Computed values

According to r²SCAN, an O atom (bonded to 2 In, 1 Ga and 1 Zn at 1.98 to 2.25 Å) in glassy InGaZnO$_4$ (defect-free, quenched sample 4) (remark: such values missed their lab check; a learned potential made the glass; the sign means little, as η is near 1) has a ¹⁷O quadrupole coupling C_Q (eQV_zz/h) of 0.80 MHz and a quadrupolar asymmetry parameter η$_Q$ of 0.97.